| Formula | Case | Method | Remark | Effective correlation energy U (charge +1) [eV] | Effective correlation energy U (charge 0) [eV] | Effective correlation energy U (charge -1) [eV] |
|---|---|---|---|---|---|---|
| Si-site vacancy in the interface region of SiO₂ on a 4H-SiC(11̄00) substrate | distance to interface 2: 3.8 Å, within 4H-SiC, site coordination: 4 C | DFT-HSE06 | one site in one model; the defect moves or rebonds away from this site; this method missed its lab check | 0.68 | 0.55 | -0.03 |